DFT results

amorphous-phase InGaZnO4, In atom (neighbours O at 2.10, 2.12, 2.16, 2.19, 2.22 and 2.39 Å; nearest metal In at 3.21 Å), quenched structure 2, no defects by LAK ΔSCF on r²SCAN geometries (remark: not checked against measurements; a learned potential made the glass) -> ΔEB(In 3d) with respect to the pristine-film In average -0.11 eV